r²SCAN on HSE06 geometries gives an Al dopant on a Hf site in o-HfO₂ (space group No. 29) (charge +1, spin 1, about C1 symmetry, nucleus: O with 1 Al at 2.02 Å and 2 Hf at 2.16 to 2.31 Å, with the most spin, mean of 2 alike) (remark: a lower, rearranged state exists; the electron may be partly the host's own; in a test radical the isotropic part was over 25% off the all-electron value) a ¹⁷O A_iso of -45.7 MHz and an axial component of the ¹⁷O hyperfine tensor, (A∥ − A_iso)/2 of -55.3 MHz.

hybrid DFT (HSE06) predicts that a vacancy on the O sublattice in α-quartz SiO₂ (charge -1, spin 1/2, about C1 symmetry, nucleus: O with 2 Si at 1.58 to 1.70 Å, 1.7 Å from the atom with the most spin) (remark: a lower, rearranged state exists) has a ¹⁷O A_iso of -109 MHz, an axial component of the ¹⁷O hyperfine tensor, (A∥ − A_iso)/2 of -9.48 MHz, a ¹⁷O nuclear quadrupole coupling e²Qq/h of -5.07 MHz, an EFG asymmetry (Vxx − Vyy)/Vzz of 0.33, a ∫(ρ↑ − ρ↓) dV over the atom's Voronoi cell of 0.078 electrons and an atomic s spin population ρs (PAW sphere) of 0.012 electrons.

DD-PBE0 on HSE06 geometries gives a Cr dopant on an Al site in alpha-Al₂O₃ (charge 0, spin 3/2, about C3 symmetry, nucleus: O with 3 Al at 1.84 to 1.96 Å and 1 Cr at 1.94 Å, 1.94 Å from the atom with the most spin, mean of 3 alike) a ¹⁷O A_iso of 2.12 MHz, an axial component of the ¹⁷O hyperfine tensor, (A∥ − A_iso)/2 of 1.45 MHz, a ¹⁷O nuclear quadrupole coupling e²Qq/h of 2.43 MHz and a ∫(ρ↑ − ρ↓) dV over the atom's Voronoi cell of 0.031 electrons.

DD-PBE0 on HSE06 geometries gives an interstitial N atom in InGaZnO₄ (space group No. 10) (Ga and Zn ordered in rows, charge +2, spin 1/2, about Cs symmetry, nucleus: O with 1 N at 1.36 Å and 1 Ga at 1.95 Å, 1.36 Å from the atom with the most spin) a ¹⁷O A_iso of -15.4 MHz, an axial component of the ¹⁷O hyperfine tensor, (A∥ − A_iso)/2 of -22.1 MHz, a ¹⁷O nuclear quadrupole coupling e²Qq/h of -11.4 MHz and a ∫(ρ↑ − ρ↓) dV over the atom's Voronoi cell of 0.113 electrons.